Calculated properties

reaction RhCl(PF3)2* + B* → Rh(PF3)2* + BCl* on Rh(111) precovered with 23.5 B per nm², slab area 1.57 × 10⁻¹⁴ cm² per cell / rev-vdW-DF2 (remark: the layer has a lower arrangement that the search missed; the barrier may be far too high, as the path may not begin at the reactant's lowest pose; the surface itself rearranges; the layer rearranges into a higher form than its reference, and a lower one may exist; the search may have missed a lower arrangement of the layer) / d(Rh–Cl) at the transition state for the bond being cleaved: 2.53 angstrom / Cl-B bond length in the transition state (forming bond): 2.44 angstrom / magnitude of the imaginary vibrational wavenumber at the saddle point, slab kept rigid: 59 1/cm / net atomic Bader charges summed over the adsorbate in the transition state: 0.14 e / change in forward activation energy on including zero-point energy: -0.03 eV